First-principles data

At the RPBE level, hydrogen atom occupying an interstitial hole at the (11-22) twin grain boundary in WC-type TaN (A = 0.84 nm² per solute) (remark: not checked against measurements) shows a segregation energy of the most favorable segregation site, with respect to an interstitial site in bulk TaN (negative for binding) of -1.44 eV.